In1 Li1 O8 Rh4 in F-43m, No. 216 / r2SCAN + spin-orbit coupling (remark: The undoped crystal's own electrons and holes change the coefficient by 10 μV/K or more up to 10¹⁸ per cm³ at 600 K and up to 10²⁰ at 900 K, and the second set's often at heavier doping and lower temperature too. Those values, of which some even have their sign reversed, hang on the gap, and on giving electrons and holes the same relaxation time. r2SCAN usually makes a gap too narrow. HSE06 gives these bands a gap of 2.36 eV) / undoped carriers of each sign (600 K) 5.6e+16 per cm³ / undoped carriers of each sign (900 K) 2.3e+18 per cm³
ordered Hg0.5Cd0.5S in R3m, No. 160 / r2SCAN + spin-orbit coupling (remark: The undoped crystal's own electrons and holes change the coefficient by 10 μV/K or more up to 10¹⁸ per cm³ at 600 K and up to 10¹⁹ at 900 K, and the second set's often at heavier doping and lower temperature too. Those values, of which some even have their sign reversed, hang on the gap, and on giving electrons and holes the same relaxation time. r2SCAN usually makes a gap too narrow. HSE06 gives these bands a gap of 1.11 eV) / undoped carriers of each sign (300 K) 2.3e+14 per cm³ / undoped carriers of each sign (600 K) 1.1e+17 per cm³ / undoped carriers of each sign (900 K) 1.2e+18 per cm³
Hg1 Se1 Sn1 in P3m1, No. 156 / HSE06 + spin-orbit coupling / undoped carriers of each sign (300 K) 1.9e+20 per cm³ / undoped carriers of each sign (600 K) 2.3e+20 per cm³ / undoped carriers of each sign (900 K) 2.9e+20 per cm³
B1 Pr1 Pt3 in P4mm, No. 99 / HSE06 / undoped carriers of each sign (300 K) 2e+21 per cm³ / undoped carriers of each sign (600 K) 2e+21 per cm³ / undoped carriers of each sign (900 K) 2e+21 per cm³
Bi1 Cu1 O8 W2 in P-1, No. 2 / HSE06 + spin-orbit coupling / undoped carriers of each sign (900 K) 7.4e+15 per cm³
CaPdBN in P4/nmm / HSE06 + spin-orbit coupling / undoped carriers of each sign (300 K) 1.8e+19 per cm³ / undoped carriers of each sign (600 K) 6.1e+19 per cm³ / undoped carriers of each sign (900 K) 1.3e+20 per cm³
Cu2ZnSnS4 in P-42m / r2SCAN + spin-orbit coupling (remark: The undoped crystal's own electrons and holes change the coefficient by 10 μV/K or more up to 10¹⁸ per cm³ at 300 K, up to 10²⁰ at 600 K and up to 10²⁰ at 900 K, and the second set's often at heavier doping and lower temperature too. Those values, of which some even have their sign reversed, hang on the gap, and on giving electrons and holes the same relaxation time. r2SCAN usually makes a gap too narrow. HSE06 gives these bands a gap of 0.98 eV) / undoped carriers of each sign (300 K) 3.6e+17 per cm³ / undoped carriers of each sign (600 K) 7.1e+18 per cm³ / undoped carriers of each sign (900 K) 2.7e+19 per cm³
anti-Ruddlesden-Popper Ca4Sb2O in I4/mmm / r2SCAN + spin-orbit coupling / undoped carriers of each sign (600 K) 6.8e+14 per cm³ / undoped carriers of each sign (900 K) 4.5e+16 per cm³